First-principles data

BaWO$_{3}$F$_{2}$ (space group Pm) was studied in r²SCAN, where its elastic shear modulus equals 25 GPa and its modulus of elasticity in tension equals 63 GPa.
LaIr$_{3}$B$_{2}$ (space group P6/mmm) was studied in Meep, on r2SCAN, where its image contrast of the mask's dense lines equals 97.2 % and its mask-induced best-focus difference between two pitches equals 5.5 nm.
GaAlN2 (space group I-42d) was studied in HSE06, where its calculated min. direct gap equals 4.23 eV.
Dy$_{6}$SbO$_{12}$ (space group R$\bar{3}$) was studied in HSE06 (remark: 4f levels left out), where its calculated band-gap energy equals 1.59 eV.